Calculated properties

HSE06 predicts that an H interstitial defect near the Al<sub>2</sub>O<sub>3</sub>–Al<sub>0.25</sub>Ga<sub>0.75</sub>N(0001) interface (5.0 Å into the Al0.25Ga0.75N from interface 2, the N face, (000-1), of Al0.25Ga0.75N against Al2O3, bonded to 1 N at charge +1, bonded to 2 Al + 1 Ga at charge -1) (remark: one site in one model; this method missed its lab check) has an isotropic H-1 hyperfine coupling of the atom with the most spin (charge state 0) of 1156.3 MHz. HSE06 gives hydrogen at an interstitial site near the junction of orthorhombic-phase Hf<sub>0.5</sub>Zr<sub>0.5</sub>O<sub>2</sub>(100) and amorphous Al<sub>2</sub>O<sub>3</sub> (depth of 3.5 Å in amorphous Al<sub>2</sub>O<sub>3</sub> from interface 1, 1 O neighbor(s) in charge state +1, 2 Al neighbor(s) in charge state -1) (remark: one site in one model; this method missed its lab check) an isotropic H-1 hyperfine coupling of the atom with the most spin (charge state 0) of 1040.7 MHz.